DFT results

| Formula | Space group | Theory | Result |
|---|---|---|---|
| perovskite NdRhO3 | Pnma | DFT-r2SCAN | effective mass of electrons along the crystallographic a axis 1.6 m0; electron effective mass along [001] 1.6 m0 |
| KAgSe | P4/nmm | r2SCAN+rVV10 | in-plane (ab) electron effective mass 0.19 m0; electron effective mass along [001] 0.22 m0 |
| SrTaAsO6 | P312 | DFT-r2SCAN | in-plane (ab) electron effective mass 0.51 m0; electron effective mass along [001] 1.8 m0 |
| AgSiTeO6 | C2/c | DFT-r2SCAN | electron effective mass along a direction 19° from [101] 2.1 m0; electron effective mass along a direction 17° from [10−1] 8.8 m0; electron effective mass along the b axis 13 m0 |